Formula	System	Theory	Remark	Thermodynamic transition level ε(+4/+3) relative to the valence band maximum of amorphous HfO₂ [eV]
missing O atom with N added, near the boundary of amorphous HfO₂ on amorphous SiO₂ (model 2)	depth in a-HfO₂ = 0.3 Å, relative to interface 1	HSE06	one site in one model; a metastable level; the passivant doesn't stay bonded at the defect; a nearby site is lower; a lower state of another sort isn't counted; includes a wider rearrangement of the stack; its depth differs with its charge; this method missed its lab check	1.55